1. Si(110):H (1 H on each outermost Si), recoil ejection of SiH from the surface, SiH recoiling as a unit along the outward normal, bound to the surface by 3 Si–Si bonds, its Si initially 1.22 Å below the uppermost atom, 1.25 nm² supercell at 0 K: r2SCAN (remark: Bader's method divides the host's own bonds unreliably) Bader charge of the kicked Si (before the kick) 0.54 e, mean Bader charge of the Si bonded to it (before the kick) 0.49 e